According to HSE12s, orthorhombic MgNiTh2N4 (#25) ([001], [100] shear strain component = +4.5%) has an E_strained − E_unstrained of 1.594 meV per atom and a shear stress of 0.736 GPa. According to r2SCAN meta-GGA, orthorhombic barium aluminate (BaAl2O4) (#40) (+1% (001) biaxial strain) has an E_strained − E_unstrained of 1.807 meV per atom and a mean in-plane normal stress in the tension-positive convention of 1.930 GPa. According to r2SCAN+rVV10, open-framework silicon (Si24) ([010], [001] shear strain component = +3.38%) has an E_strained − E_unstrained of 2.734 meV per atom and a shear stress of 1.201 GPa. At the LAK level, cubic TiMnRhGe (#216) (+0.8% (001) biaxial strain) shows an E_strained − E_unstrained of 1.925 meV per atom and a mean in-plane normal stress in the tension-positive convention of 2.975 GPa. At the HSE06 hybrid DFT level, Sn3Si7 (I-4m2) (-1.5% biaxial strain in the (001) plane) shows an E_strained − E_unstrained of 4.833 meV per atom and a mean in-plane normal stress in the tension-positive convention of -2.174 GPa. At the r2SCAN meta-GGA level, SiC (P42/mnm) (-0.8% biaxial strain in the (001) plane) shows an E_strained − E_unstrained of 2.183 meV per atom and a mean in-plane normal stress in the tension-positive convention of -4.007 GPa. According to vdW-DF3-opt2, MgS2 (Pa-3) (+2% biaxial strain in the (001) plane, other dimensions held) has an E_strained − E_unstrained of 6.969 meV per atom and a mean in-plane normal stress in the tension-positive convention of 2.814 GPa. At the DFT (PBEsol) level, chalcopyrite silver gallium telluride (under uniaxial strain of -0.75% in the [110] direction) shows an E_strained − E_unstrained of 0.272 meV per atom and an applied uniaxial stress (σ > 0 for tension) of -0.390 GPa. At the r2SCAN meta-GGA level, tetragonal BaMgBiF (#129) ((001) biaxial strain, ε∥ = +2%, ε⊥ = 0) shows an E_strained − E_unstrained of 6.506 meV per atom and a mean in-plane normal stress in the tension-positive convention of 1.847 GPa. At the CHGNet 0.3.0 (machine-learned potential) level, tetragonal Ti2CuPd5 (#139) (-2.4% (001) biaxial strain) shows an E_strained − E_unstrained of 8.340 meV per atom and a mean in-plane normal stress in the tension-positive convention of -3.735 GPa. According to r2SCAN meta-GGA, trigonal BaSrAg2P2 (#164) ((0001) biaxial strain, ε∥ = -3.6%, ε⊥ = 0) has an E_strained − E_unstrained of 38.47 meV per atom and a mean in-plane normal stress in the tension-positive convention of -7.558 GPa. At the DFT-LDA level, MoSi2-type Au2Al (#139) (+2% (110) biaxial strain) (remark: doubtful) shows an E_strained − E_unstrained of 6.585 meV per atom. At the r2SCAN meta-GGA level, tetragonal Mg2CdZnSe4 (#115) (+2% (110) biaxial strain) shows an E_strained − E_unstrained of 3.239 meV per atom and a mean in-plane normal stress in the tension-positive convention of 0.980 GPa. At the r2SCAN meta-GGA level, monoclinic NaLiCdO2 (#12) ((001) biaxial strain, ε∥ = +2.25%, ε⊥ = 0) (remark: doubtful: two programs disagree under PBEsol) shows an E_strained − E_unstrained of 6.999 meV per atom. According to r2SCAN meta-GGA, trigonal In3AlAs4 (#156) (+0.75% (0001) biaxial strain) has an E_strained − E_unstrained of 1.255 meV per atom and a mean in-plane normal stress in the tension-positive convention of 0.978 GPa. At the r2SCAN meta-GGA level, zeta′-Au5Sn (under uniaxial strain of +1.5% in the [0001] direction) (remark: doubtful: the k-mesh, or the interpolation on it, may be too coarse) shows an E_strained − E_unstrained of 1.191 meV per atom and an applied uniaxial stress (σ > 0 for tension) of 1.478 GPa. At the rVV10 level, orthorhombic InAlPAs (#25) (+3% (001) biaxial strain) shows an E_strained − E_unstrained of 12.09 meV per atom and a mean in-plane normal stress in the tension-positive convention of 2.511 GPa. At the r2SCAN meta-GGA level, orthorhombic Al2NP (#31) (+3% (001) biaxial strain) shows an E_strained − E_unstrained of 23.83 meV per atom and a mean in-plane normal stress in the tension-positive convention of 8.354 GPa. At the PET-OMAD-S+D3(BJ) (machine-learned potential) level, BaSr2CaSe4 (P2/m) (-2% uniaxial strain along [100]) shows an E_strained − E_unstrained of 2.061 meV per atom and an applied uniaxial stress (σ > 0 for tension) of -1.125 GPa. At the r2SCAN meta-GGA level, BiCuSeO (P4/nmm) (+0.75% biaxial strain in the (001) plane) shows an E_strained − E_unstrained of 0.889 meV per atom and a mean in-plane normal stress in the tension-positive convention of 1.075 GPa. According to DFT (PBEsol), CaWO4 (I41/a) (+1.12% shear strain between [110] and [001]) has an E_strained − E_unstrained of 0.147 meV per atom and a shear stress of 0.327 GPa. According to r2SCAN meta-GGA, monoclinic Cu2CdGeSeTe3 (#8) ((001) biaxial strain, ε∥ = +1.5%, ε⊥ = 0) has an E_strained − E_unstrained of 4.377 meV per atom and a mean in-plane normal stress in the tension-positive convention of 1.653 GPa. At the DFT (PBEsol) level, orthorhombic B2NP (#26) (+3.6% (001) biaxial strain) shows an E_strained − E_unstrained of 39.62 meV per atom and a mean in-plane normal stress in the tension-positive convention of 19.27 GPa. According to DFT (PBEsol), rhombohedral Cd4ZnS4Se (#160) (+1.2% (0001) biaxial strain) has an E_strained − E_unstrained of 2.234 meV per atom and a mean in-plane normal stress in the tension-positive convention of 1.224 GPa.